Simulation summary

RuVSe (No. 216)
functional: GGA-PBE
formation enthalpy: -0.11 eV/atom